According to DFT (r2SCAN), Ti$_{2}$GeSSe$_{5}$ in P3m1 (remark: doubtful: it includes the strain energy of another functional's geometry) has a ΔH$_{f}$ of -0.93 eV/atom.

At the PBEsol+D3(BJ) level, SrZnO$_{2}$ in R$\bar{3}$m shows a ΔH$_{f}$ of -2.06 eV/atom.

According to hybrid DFT (HSE06), chalcopyrite InGaP$_{2}$ has a ΔH$_{f}$ of -0.42 eV/atom.

At the PET-OMAD-S (machine-learned potential) level, Al$_{4}$C$_{2}$SSe in I$\bar{4}$ shows a ΔH$_{f}$ of -0.49 eV/atom.

According to DFT (PBEsol), MgZnHfO$_{4}$ in Imma has a ΔH$_{f}$ of -2.68 eV/atom.

According to DFT (PBEsol), InGaS$_{2}$Te in Cc has a ΔH$_{f}$ of -0.52 eV/atom.

At the PET-OMat-S (machine-learned potential) level, SrNi$_{2}$Si$_{2}$ in I4/mmm shows a ΔH$_{f}$ of -0.56 eV/atom.

According to DFT-LDA, Os2Se5 in C2/m has a ΔH$_{f}$ of 0.28 eV/atom.

According to WC, Ta$_{5}$Nb$_{3}$ in P4/mmm (remark: doubtful: it includes the strain energy of another functional's geometry) has a ΔH$_{f}$ of 0.00 eV/atom.

At the DFT (r2SCAN) level, ZrTa$_{5}$Al$_{3}$C$_{3}$ in Cm shows a ΔH$_{f}$ of -0.64 eV/atom.

According to DFT (r2SCAN), SrAgZnGe$_{2}$ in I$\bar{4}$m2 has a ΔH$_{f}$ of -0.40 eV/atom.

According to RPA@r2SCAN, La$_{2}$PSb in P4/mmm (remark: doubtful: it includes the strain energy of another functional's geometry) has a ΔH$_{f}$ of -1.46 eV/atom.

At the rVV10 level, GeV$_{2}$S$_{4}$Se$_{2}$ in P$\bar{3}$m1 shows a ΔH$_{f}$ of -0.63 eV/atom.

According to SevenNet-l3i5 (machine-learned potential), Ca$_{4}$Sc$_{6}$O$_{13}$ in I$\bar{4}$3m has a ΔH$_{f}$ of -3.16 eV/atom.

At the RPA@PBEsol level, Ni$_{2}$AlSi$_{2}$ in P$\bar{3}$m1 (remark: doubtful: it includes the strain energy of another functional's geometry) shows a ΔH$_{f}$ of -0.33 eV/atom.

At the PBEsol+D3(BJ) level, Na$_{2}$AgCl$_{3}$ in Immm shows a ΔH$_{f}$ of -1.44 eV/atom.

At the DFT-LDA level, TiMoAgAl in Pmmm (remark: doubtful: it includes the strain energy of another functional's geometry) shows a ΔH$_{f}$ of -0.17 eV/atom.

According to PET-OMAD-S (machine-learned potential), ScAgSn$_{2}$ in P4/mmm has a ΔH$_{f}$ of -0.43 eV/atom.

At the MS2 level, Cs$_{2}$TlInTe$_{2}$ in Pm (1/1 superlattice) shows a ΔH$_{f}$ of -0.60 eV/atom.

At the DFT (PBEsol) level, YIn$_{2}$AlN$_{4}$ in Pm shows a ΔH$_{f}$ of -0.73 eV/atom.

According to DFT (PBEsol), HfSn$_{2}$GeO$_{8}$ in Cmm2 has a ΔH$_{f}$ of -2.14 eV/atom.

According to PET-OMat-S (machine-learned potential), NbCu$_{2}$ in I4/mmm has a ΔH$_{f}$ of 0.08 eV/atom.

At the DFT-LDA level, BaGeF in R$\bar{3}$m (remark: doubtful: it includes the strain energy of another functional's geometry) shows a ΔH$_{f}$ of -2.28 eV/atom.

According to PET-MAD-S 1.6 (machine-learned potential), HfTaGaC in P$\bar{3}$m1 has a ΔH$_{f}$ of -0.73 eV/atom.